rev-vdW-DF2//r2SCAN+rVV10 predicts that the reaction Si-H* + HfCp(NMe2)3 → Si-Hf(C5H5)(NMe2)2* + HNMe2 (ligand exchange on a hydrogen-ended surface) on Si(100)-2×1 with both atoms of every dimer capped by a single H (1.18 nm² surface cell) (remark: not checked against measurements) has an activation barrier (from the adsorbed state) of 0.57 eV, a transition-state energy (relative to the separated reactants) of -0.07 eV, a reverse barrier (from the adsorbed products) of 0.37 eV and an overall barrier (largest rise from any state to a later one, desorption included) of 0.57 eV.
RPBE//r2SCAN+rVV10 gives the reaction H2O(g) → OH* + H* (dissociative adsorption; OH goes to the Si atom and H to the Ge atom) at the two atoms of one dimer (bare Si and bare Ge) on hydrogen-passivated (2×1) reconstruction of the silicon (001) surface, outside the reaction site (2.36 nm² surface cell) (remark: r2SCAN+rVV10 missed its lab check on barriers) an activation barrier (from the adsorbed state) of 0.43 eV, a transition-state energy (relative to the separated reactants) of 0.09 eV and a reverse barrier of 1.86 eV.
ωB97M-V//r2SCAN+rVV10 predicts that the reaction O-H* + Ru(EtCp)(dmpd) → O-Ru(dmpd)* + EtCpH (first ligand exchange; dmpd = 2,4-dimethylpentadienyl) on α-cristobalite SiO$_2$(101) with 4.9 single Si-OH groups per nm² (1.63 nm² surface cell) (remark: r2SCAN+rVV10 missed its lab check on barriers) has an activation barrier (from the adsorbed state) of 2.00 eV, a transition-state energy (relative to the separated reactants) of 0.84 eV, a reverse barrier (from the adsorbed products) of 0.78 eV and an overall barrier (largest rise from any state to a later one, desorption included) of 2.88 eV.
HSE06-D3(BJ)//r2SCAN+rVV10 predicts that the reaction O-H* + Mo(MeCp)(CO)2(NO) → O-Mo(CO)2(NO)* + MeCpH (Mo(MeCp)(CO)2(NO) = dicarbonyl(methylcyclopentadienyl)(nitrosyl)molybdenum) on amorphous Al$_2$O$_3$ with 7.2 OH/nm² (1.11 nm² supercell) (remark: r2SCAN+rVV10 missed its lab check on barriers; a higher saddle may lie on the way; crowded by its periodic images; one patch of a glass that a learned potential made; the slab has a lower form) has an activation barrier (from the adsorbed state) of 1.40 eV and a transition-state energy (relative to the separated reactants) of 0.21 eV.
RPBE//r2SCAN+rVV10 predicts that the reaction OH* → O* + H* (decomposition of an adsorbed fragment; the group's H moves to a surface N atom that is three or more bonds from its site, and its O atom bonds to a surface Ga atom that is two bonds from its site) at two bonded surface atoms (Ga-OH and N-H) on otherwise clean GaN(11-20) (1.14 nm² supercell) (remark: r2SCAN+rVV10 missed its lab check on barriers) has an activation barrier (from the start of the path) of 1.40 eV and a reverse barrier of 0.12 eV.
RPBE//r2SCAN+rVV10 gives the reaction AlCl3 → AlCl2* + Cl* (dissociative adsorption) on bare amorphous InGaZnO4 (1.16 nm² cell) (remark: r2SCAN+rVV10 missed its lab check on barriers; one patch of a glass that a learned potential made) an activation barrier (from the adsorbed state) of -0.10 eV, a transition-state energy (relative to the separated reactants) of -2.12 eV, a reverse barrier of 0.32 eV and an overall barrier (largest rise from any state to a later one) of 0.00 eV.
r2SCAN+rVV10 gives the reaction O-H* + Mo(NtBu)2(NMe2)2 → O-Mo(NtBu)2(NMe2)* + HNMe2 (Mo(NtBu)2(NMe2)2 = bis(tert-butylimido)bis(dimethylamido)molybdenum) on β-Si$_3$N$_4$(0001) with mixed OH/NH termination (6.0 and 6.0 groups per nm², respectively) (1.50 nm² supercell) (remark: this method missed its lab check on barriers; a lower path may exist; the saddle may be that of another motion; the slab has a lower form) an activation barrier (from the adsorbed state) of 0.07 eV and a transition-state energy (relative to the separated reactants) of -1.04 eV.
rev-vdW-DF2//r2SCAN+rVV10 predicts that the reaction AlMe3 → AlMe2* + Me* (dissociative adsorption) on bare Rh(111) (0.99 nm² cell) (remark: r2SCAN+rVV10 missed its lab check on barriers; its electronic state is in doubt; r2SCAN+rVV10's magnetism here may be an artefact) has an activation barrier (from the adsorbed state) of 0.00 eV, a transition-state energy (relative to the separated reactants) of -2.19 eV and a reverse barrier of 0.04 eV.
HSE06-D3(BJ)//r2SCAN+rVV10 predicts that the reaction C3H9OSi* + H2O → C3H10OSi + OH* at a full inhibitor layer of hexamethyldisilazane (bound by SiMe3(NHSiMe3) + H* → SiC3H9* + SiC3H11N; 2.5 per nm²) on amorphous HfO2 with 6.7 OH per nm² (1.19 nm² cell) (remark: r2SCAN+rVV10 missed its lab check on layers' densities and losses; one patch of a glass that a learned potential made) has an activation barrier (from the adsorbed state) of 1.09 eV, a transition-state energy (relative to the separated reactants) of 0.20 eV, a reaction energy (from the separated reactants to the adsorbed products) of -0.12 eV, a reaction energy (from the separated reactants to the separated products) of 0.62 eV and a desorption energy of the gaseous product of 0.74 eV.
rev-vdW-DF2//r2SCAN+rVV10 gives the reaction NMe3 → C3H8N* + H* (by C-H scission; NMe3 = trimethylamine) on clean copper (111) surface (0.88 nm² supercell) (remark: r2SCAN+rVV10 missed its lab check on barriers) an activation barrier (from the adsorbed state) of 1.11 eV and a transition-state energy (relative to the separated reactants) of 0.31 eV.
optB88-vdW//r2SCAN+rVV10 gives the reaction Ge-H* + SiMe3(NMe2) → Ge-NMe2* + SiHMe3 (SiMe3(NMe2) = (dimethylamino)trimethylsilane) on Ge(100)-(2×1), with one H on each dimer atom (1.28 nm² cell) (remark: r2SCAN+rVV10 missed its lab check on barriers) an activation barrier (from the adsorbed state) of 1.50 eV and a transition-state energy (relative to the separated reactants) of 0.89 eV.